r²SCAN run on Au (Fm-3m), free-standing 0.73 nm diameter [110] nanowire, 7 atoms per repeat finished: broken-bond fraction of the ideal bulk-truncated structure (bulk bonds ≤ 3.5 Å) = 36 %, fraction of atoms with CN < CN_bulk in the ideal bulk-truncated structure = 86 %
HSE run on rhombohedral IGZO (R3m), point defect La_Ga finished: zero-phonon line (ZPL) for electron capture at q = +1 = 2.75 eV, E_rel (e⁻ capture at q = +1) = 1.52 eV, average phonon energy for electron capture in charge state +1 = 38 meV, lower-bound Huang-Rhys factor for capture of an electron by the defect with charge +1 = 39.8, classical barrier for nonradiative electron capture in the +1 charge state = 0.25 eV, emission peak energy for radiative electron capture in charge state +1 = 1.22 eV
BEEF-vdW on rescaled rev-vdW-DF2 geometries run on Br substituting for one Si atom in the outermost atomic layer of Si-terminated IrSi(011), axes b < a < c, Br relaxes off the site (remark: the same calculation in rev-vdW-DF2 missed its lab check on pure metals) finished: substitution energy of Br for Si (Br referenced to gas-phase HBr minus ½ H₂, Si to solid Si) = 0.89 eV
GGA-PBEsol run on single F atom adsorbed on Ag(111) (remark: the same calculation in r2SCAN+rVV10 missed its lab check on barriers) finished: Ea for hopping along the fast-diffusion direction = 0.115 eV
r²SCAN+rVV10 run on one Sb atom on free-standing graphene with a V1 defect (single C vacancy), where it lands, in a periodic sheet of 71 atoms finished: Φ (atom side) = 4.26 eV
B2GP-PLYP-D3(BJ)//ωB97X-D3(BJ) run on gas-phase dissociation HfCpBr → HfCp + Br (remark: not checked against measurements; a ground state's spin is unsure; spin-contaminated) finished: bond cleavage energy at 0 K = 4.88 eV
ωB97X-D3(BJ) run on gaseous RhH(acac)Cl(CO), acac: acetylacetonate finished: dipole moment = 5.93 D
ωB97M-V//ωB97X-D3(BJ) run on gaseous TaHCl2⁻, anion of: dichlorohydridotantalum (remark: a ground state's spin is unsure) finished: ground state multiplicity M = 4
r²SCAN+rVV10//rev-vdW-DF2 run on acac* + HCOOH* → Hacac* + HCOO* on Rh(111), Hacac: acetylacetone (enol), acac: acetylacetonate (remark: the same calculation in rev-vdW-DF2 missed its lab check; the slab's lower magnetic state isn't used) finished: ΔE‡ from the separately adsorbed reactants = 0.02 eV
rev-vdW-DF2//PBE0-D3(BJ) run on gas-phase reaction OCHNCO → NHCO + CO (remark: the same calculation in ωB97M-V missed its lab check on main-group barriers) finished: ΔH‡_298 (single step) = 209.9 kJ mol⁻¹
r²SCAN+rVV10 run on Si(100)-(2×1) with 0.5 ML OH and 0.5 ML H (one of each on every dimer, OH all on one side of the row), band of the Si-O stretch of OH bonded to Si (2 modes per cell) at the reacting site before the step O-H* + Hf(NEtMe)4 → O-Hf(NEtMe)3* + HNEtMe, 1.2 nm² cell finished: intensity-weighted average harmonic wavenumber = 817 cm-1, harmonic vibrational frequency upon H-to-D isotopic substitution = 827 cm-1
LAK + Boltzmann transport with a constant relaxation time run on cubic Li₂MgPb (Fm3̄m), r2SCAN structure (remark: the same calculation in r2SCAN missed its lab check on Hall coefficients for a constant mean free path; the mean Hall coefficient's sign depends on the scattering that is assumed) finished: initial slope dρ_H/dB of the ordinary Hall resistivity at 295 K (negative if electron-like) = -1.23 ×10⁻¹⁰ m³/C
harmonic transition-state theory on optB88-vdW//rev-vdW-DF2 run on AlH(CH₃)₂Cl + RuCl₃ → Al(CH₃)₂Cl + RuHCl₃ reaction with all species adsorbed on Al-terminated RuAl(100) (remark: the same calculation in rev-vdW-DF2 missed its lab check on barriers; the barrier may be far too high, as the path may not begin at the reactant's lowest pose) finished: log10 of the reverse rate coefficient in s⁻¹ per surface site at 300 °C, for unit coverages of the reacting species = 1.3
optB88-vdW//rev-vdW-DF2 run on an adlayer of atomic N on W(110), 1.14 nm² cell (remark: the surface itself rearranges) finished: integral formation energy per adsorbate at 14.9 nm⁻², referred to gaseous N₂ = -1.20 eV, integral formation energy per adsorbate at 15.8 nm⁻², referred to gaseous N₂ = -1.08 eV
rev-vdW-DF2 run on CH₃F/t-MoSi₂(112) (Si-terminated) (remark: this method missed its lab check on binding energies) finished: harmonic-oscillator adsorption free energy at 10 Pa, 200 °C = 0.75 eV, harmonic-oscillator adsorption free energy at 10 Pa, 300 °C = 0.94 eV, harmonic-oscillator adsorption free energy at 10 Pa, 400 °C = 1.13 eV
CCSD(T)//ωB97X-D3(BJ) run on gaseous TaOBr2, name: dibromooxotantalum (remark: not checked against measurements) finished: vertical ionization potential = 8.87 eV, IP_ad = 8.49 eV, vertical electron affinity (VEA) = 1.95 eV, adiabatic electron affinity (EA_a) = 2.04 eV, vertical detachment energy (VDE) of the anion = 2.09 eV
a collision-limit estimate on PBE0-D3(BJ) run on gas-phase reaction AsMe2(SiH3) → AsMe2 + SiH3 (remark: not checked against measurements) finished: log10 of an upper bound on the high-pressure rate constant in s⁻¹ at 200 °C = -10.4, log10 of an upper bound on the high-pressure rate constant in s⁻¹ at 300 °C = -5.5, log10 of an upper bound on the high-pressure rate constant in s⁻¹ at 400 °C = -2.0
optB88-vdW//rev-vdW-DF2 run on reaction Ir(acac)(CO)2(g) + 9/2 O2(g) → Ir(s) + 6 CO2(g) + CO(g) + 7/2 H2(g), acac: acetylacetonate (remark: this method missed its lab check, putting depositions too far uphill) finished: ΔEel for the reaction = -16.91 eV, reaction free energy ΔG(T = 200 °C, pi = 1 bar for each gas) = -20.35 eV, reaction free energy ΔG(T = 300 °C, pi = 1 bar for each gas) = -20.94 eV, reaction free energy ΔG(T = 400 °C, pi = 1 bar for each gas) = -21.54 eV
rev-vdW-DF2 run on *SiCl₂ → *SiCl + *Cl on TaSi₂(101̄2) (Si-terminated) (remark: this method missed its lab check; the saddle is mainly another motion than the bond's breaking) finished: ETS − EIS, with the adsorbed reactant as initial state = 0.29 eV, ETS − E(gas-phase reactant) = -1.71 eV
PBEsol + Landauer transport run on Cu impurity at the hcp Ru (112̄1)[11̄00] symmetric tilt GB, substituting for Ru, 2.39 solute atoms per nm² (remark: the same calculation in r2SCAN missed its lab check on pure metals' clean boundaries; may not be converged) finished: ΔγGB (specific resistance change from the clean GB) = 0.089 fΩ m², areal resistance = 0.487 fΩ m², mean electron reflection probability = 43.1 %, area-normalized Landauer conductance = 0.8868 ×10¹⁵ S/m²
LAK ΔSCF on r²SCAN geometries run on amorphous In-Ga-Zn oxide (In:Ga:Zn = 5:1:6), defect-free, quenched sample 2 (remark: such values missed their lab check; a learned potential made the glass) finished: change in mean BE(O 1s) − mean BE(In 3d) vs. crystalline In₂O₃ = -0.07 eV, shift in the mean binding-energy separation (O 1s minus Ga 2p) with respect to crystalline β-Ga₂O₃ = -0.24 eV, change in mean BE(O 1s) − mean BE(Zn 2p) vs. crystalline ZnO = -0.48 eV
collision-limit rate theory on ωB97M-V//ωB97X-D3(BJ) run on gas-phase protolysis Co(tmeda)Cl2 + N2H4 → Co(NH2NH)(tmeda)Cl + HCl, tmeda: tetramethylethylenediamine (remark: this method missed its lab check on rates; no saddle was found, and the real rate may be far lower) finished: log₁₀ of the upper-bound fraction of reactive collisions at 100 °C (infinite-pressure limit) = -18.3, log₁₀ of the upper-bound fraction of reactive collisions at 200 °C (infinite-pressure limit) = -14.6, log₁₀ of the upper-bound fraction of reactive collisions at 300 °C (infinite-pressure limit) = -12.1, log₁₀ of the upper-bound fraction of reactive collisions at 400 °C (infinite-pressure limit) = -10.4
ωB97M-V//ωB97X-D3(BJ) run on gas-phase dissociation Cu(OtBu)⁻ → Cu + OtBu⁻ (remark: not checked against measurements) finished: dissociation energy (T = 0 K) = 1.91 eV
DD-PBE0 on HSE06 geometries run on monoclinic hafnium(IV) oxide, point defect Feᵢ, charge 0, spin 1, about C1 symmetry, nucleus: O with 4 Hf at 2.16 to 2.32 Å and 1 Fe at 2.41 Å, 2.41 Å from the atom with the most spin (remark: the sign means little, as η is near 1) finished: e²qQ/h for ¹⁷O = 0.76 MHz
RPBE-D3//r²SCAN+rVV10 run on NH adsorbed on amorphous Al2O3 with 7.2 OH per nm², coverage 0.90 per nm², reacted: NH2 (with H from the surface, on O) (remark: not checked against measurements; one small patch, and a learned potential made the glass; the surface is metastable, as it has a lower form; other products may be lower) finished: reactive adsorption energy E_ads vs. gas-phase adsorbate (more negative = stronger binding) = -2.15 eV
r²SCAN ΔSCF run on amorphous In-Ga-O with In:Ga = 1:5, O atom (of those within 4 Å) whose 1s level changes most at an O vacancy holding one H (charge +1) (remark: not checked against measurements; a learned potential made the glass; without the cell's charged background, about 0.2 eV higher per unit of positive charge; some sites include a lasting rearrangement of the glass) finished: mean O 1s core-level binding-energy shift over 6 sites (relative to the O mean in the defect-free film) = 0.27 eV, Eb(O 1s, lowest of 6 sites) − Eb(O 1s, defect-free film mean) = -0.51 eV, maximum ΔEB(O 1s) over 6 sites, referenced to the mean for O in the defect-free film = 0.61 eV
r²SCAN run on amorphous indium gallium zinc oxide with an atomic ratio of In:Ga:Zn = 4:2:3, In atom (bonded to 5 O; to 6 O without the defect; 2.90 Å from the defect) at an O vacancy holding two H (charge +2; as one H on metal and a hydroxyl; the missing O was bonded to 3 In and 1 Zn; nearest metals In at 2.0 Å, Zn at 2.1 Å, In at 2.3 Å, In at 2.7 Å and Ga at 3.1 Å) (remark: not checked against measurements; a learned potential made the glass; without the cell's charged background, about 0.2 eV higher per unit of positive charge; with the core hole its sign may differ) finished: In 1s binding energy shift in the initial-state approximation, relative to the In mean in the pristine film = 0.59 eV, In 1s BE shift (initial state only, same atom, defective minus pristine) = 0.22 eV
r²SCAN-D4//ωB97X-D3(BJ) run on the gas-phase protolysis WOF4 + HI → WOF3I + HF (remark: the same calculation in ωB97M-V missed its lab check on transition metals' reaction enthalpies) finished: enthalpy of reaction at 298 K = 42.8 kJ mol⁻¹
HSE06 on r²SCAN geometries run on GaAs (F-43m) with Ge on 6.25% of the Ga sites (1.4×10²¹ cm⁻³), periodic array of neutral dopants, at the undoped r2SCAN lattice, no spin-orbit coupling (remark: this method missed its lab check) finished: increase in the optical gap ΔEg,opt (undoped host, rigid bands, equal electron density) = 0.907 eV, optical effective mass of the undoped host in the rigid-band approximation at the same electron concentration = 0.235 m_e, rigid-band unscreened plasma energy of the pristine host at equal electron density = 2.84 eV
r²SCAN+rVV10 run on perovskite SrHfO3 with 1 N for O and 1 F for O in 8 formula units, lowest arrangement found, stress-free, space group P1 (remark: not checked against measurements) finished: mean Sr–X distance (X = bonded atom) = 2.692 Å, shortest nearest-neighbour bond length at Sr sites = 2.487 Å, effective coordination number of Sr = 8.2, maximum Sr displacement from the ideal position = 0.19 Å, mean Hf–X distance (X = bonded atom) = 2.079 Å, shortest nearest-neighbour bond length at Hf sites = 1.969 Å
r²SCAN run on an O vacancy with added F near the interface of amorphous HfO2 on amorphous InGaZn4O7, 1.0 Å into the amorphous HfO2 from interface 1 (remark: one site in one model; the defect moves or rebonds away from this site; a lower structure may be missing; not checked against measurements) finished: passivation energy with respect to molecular F₂ for EF at midgap of amorphous InGaZn₄O₇ (exothermic < 0) = -2.78 eV, reaction energy of passivation by HF with release of 1/2 H₂, Fermi level at midgap of amorphous InGaZn₄O₇ (negative = exothermic) = 0.03 eV
r²SCAN run on Ni at the coincidence-lattice interface between Cu(111) and Si-terminated 3C-SiC(111), one solute atom per 0.72 nm², matched at 13:9 surface cells, rotated by 13.9°, SiC strained by -1.4% and -1.4% (remark: not checked against measurements; an idealized interface, with no sites tried inside the SiC; the conductor would break within itself first; includes a transfer of charge that parted faces wouldn't have) finished: fracture-surface segregation energy of a solute from a substitutional site in bulk Cu to the SiC fracture surface, negative if bound = 0.22 eV